DFT results

r²SCAN+rVV10 run on wurtzite ZnO with Li on 25% of the cation sites and B on 25% of the cation sites, stress-free, one quasi-random Zn24Li12B12O48 cell, single domain finished: clamped-ion piezoelectric constant e33 = -0.45 C/m², internal-strain part of the piezoelectric constant e33 = 1.47 C/m², clamped-ion elastic constant C33 = 325 GPa
r²SCAN+rVV10 run on Pca2₁ HfO2 with 3.12% Mg on cation sites, compensated by vacancies on 1.56% of O sites, (001) film, -2% biaxial strain, Hf31MgO63 SQS cell, single domain, axis 1 = long axis, axis 3 ∥ P (fluorite reference) finished: clamped-ion piezoelectric constant e33 = 0.63 C/m², internal-strain part of the piezoelectric constant e33 = -1.27 C/m², clamped-ion elastic constant C33 = 466 GPa
r²SCAN+rVV10 run on Pca2₁ Hf0.5Zr0.5O2 with 6.25% Sc on cation sites, compensated by vacancies on 1.56% of O sites, σ = 0, Hf15Zr15Sc2O63 SQS (one configuration), monodomain, direction 1 = longest axis, direction 3 = +P defined from the fluorite structure finished: clamped-ion piezoelectric constant e33 = 0.60 C/m², internal-strain part of the piezoelectric constant e33 = -1.92 C/m², clamped-ion elastic constant C33 = 435 GPa
r²SCAN+rVV10 run on GaN (wurtzite), Ca content 16.7% and Si content 16.7% of cation sites, (0001) film, -2% epitaxial strain, one Ga32Ca8Si8N48 SQS supercell, single-domain state (remark: functionals disagree widely) finished: clamped-ion piezoelectric constant e33 = -0.82 C/m², internal-strain part of the piezoelectric constant e33 = 1.20 C/m²
r²SCAN+rVV10 run on wurtzite Al0.75Sc0.25N alloyed with Gd at 12.5% of the cation sites, 0 GPa, Al30Sc12Gd6N48 quasirandom supercell, single configuration, one polar domain finished: clamped-ion piezoelectric constant e33 = -0.53 C/m², internal-strain part of the piezoelectric constant e33 = 2.99 C/m², clamped-ion elastic constant C33 = 353 GPa
r²SCAN+rVV10 run on Sc/F co-substituted polar orthorhombic ZrO2, Sc at 3.12% of the cation sublattice and F at 1.56% of the anion sublattice, σ = 0, Zr31ScO63F SQS (one configuration), monodomain, direction 1 = longest axis, direction 3 = +P defined from the fluorite structure finished: clamped-ion piezoelectric constant e33 = 0.64 C/m², internal-strain part of the piezoelectric constant e33 = -2.22 C/m², clamped-ion elastic constant C33 = 419 GPa
r²SCAN+rVV10 run on AlN (wurtzite), Ga content 4.17% and La content 4.17% of cation sites, 0 GPa, Al44Ga2La2N48 quasirandom supercell, single configuration, one polar domain finished: clamped-ion piezoelectric constant e33 = -0.51 C/m², internal-strain part of the piezoelectric constant e33 = 2.00 C/m², clamped-ion elastic constant C33 = 452 GPa
r²SCAN+rVV10 run on germanium-doped wurtzite Al0.75Sc0.25N (12.5% of the cation sites) with 4.17% compensating cation vacancies, 0 GPa, Al28Sc12Ge6N48 quasirandom supercell, single configuration, one polar domain finished: clamped-ion piezoelectric constant e33 = -0.48 C/m², internal-strain part of the piezoelectric constant e33 = 2.62 C/m², clamped-ion elastic constant C33 = 394 GPa
r²SCAN+rVV10 run on o-ZrO2 (Pca2₁, polar) with 6.25% of O sites vacant and uncompensated, mechanically free, Zr32O60 cell, monodomain, long axis as 1, polarization as 3, sign of P taken from the fluorite reference finished: clamped-ion piezoelectric constant e33 = 0.66 C/m², internal-strain part of the piezoelectric constant e33 = -3.14 C/m², clamped-ion elastic constant C33 = 383 GPa
r²SCAN+rVV10 run on AlN (wurtzite), Mg content 16.7% and Ta content 8.33% of cation sites, (0001) film, -3% epitaxial strain, one Al36Mg8Ta4N48 SQS supercell, single-domain state finished: clamped-ion piezoelectric constant e33 = -0.61 C/m², internal-strain part of the piezoelectric constant e33 = 1.75 C/m², clamped-ion elastic constant C33 = 485 GPa
r²SCAN+rVV10 run on wurtzite GaN alloyed with Yb at 4.17% of the cation sites, 0 GPa, Ga46Yb2N48 quasirandom supercell, single configuration, one polar domain finished: clamped-ion piezoelectric constant e33 = -0.87 C/m², internal-strain part of the piezoelectric constant e33 = 1.76 C/m², clamped-ion elastic constant C33 = 447 GPa
r²SCAN+rVV10 run on polar orthorhombic (Pca21) HfO2 with Y on 6.25% of the cation sites and Nb on 6.25% of the cation sites, stress-free, one quasi-random Hf28Y2Nb2O64 cell, single domain, axis 1 the long one and 3 along the polarization as counted from fluorite finished: clamped-ion piezoelectric constant e33 = 0.63 C/m², internal-strain part of the piezoelectric constant e33 = -2.08 C/m², clamped-ion elastic constant C33 = 448 GPa
r²SCAN+rVV10 run on Sn-doped polar orthorhombic (Pca2_1) HfO2 with Sn on 3.12% of the cation sites and uncompensated vacancies on 3.12% of the O sites, σ = 0, Hf31SnO62 SQS (one configuration), monodomain, direction 1 = longest axis, direction 3 = +P defined from the fluorite structure finished: clamped-ion piezoelectric constant e33 = 0.62 C/m², internal-strain part of the piezoelectric constant e33 = -1.91 C/m², clamped-ion elastic constant C33 = 444 GPa
r²SCAN+rVV10 run on GaN (wurtzite), Mg content 16.7% and Si content 16.7% of cation sites, (0001) film, -2% epitaxial strain, one Ga32Mg8Si8N48 SQS supercell, single-domain state finished: clamped-ion piezoelectric constant e33 = -0.78 C/m², internal-strain part of the piezoelectric constant e33 = 1.42 C/m², clamped-ion elastic constant C33 = 498 GPa
r²SCAN+rVV10 run on polar o-phase Hf0.5Zr0.5O2 (Pca2_1) doped with La on 6.25% of cation sites, with 1.56% of the O sites vacant for charge compensation and a further 1.56% vacant uncompensated, σ = 0, Hf15Zr15La2O62 SQS (one configuration), monodomain, direction 1 = longest axis, direction 3 = +P defined from the fluorite structure (remark: the gap is narrow, which makes responses unsure) finished: clamped-ion piezoelectric constant e33 = 0.57 C/m², internal-strain part of the piezoelectric constant e33 = -2.21 C/m², clamped-ion elastic constant C33 = 415 GPa
r²SCAN+rVV10 run on Pca2₁ HfO2 with 6.25% In on cation sites, compensated by vacancies on 1.56% of O sites, (111) film, 0% biaxial strain, Hf30In2O63 SQS cell, single domain, axis 1 = long axis, axis 3 ∥ P (fluorite reference) finished: clamped-ion piezoelectric constant e33 = 0.58 C/m², internal-strain part of the piezoelectric constant e33 = -1.80 C/m², clamped-ion elastic constant C33 = 450 GPa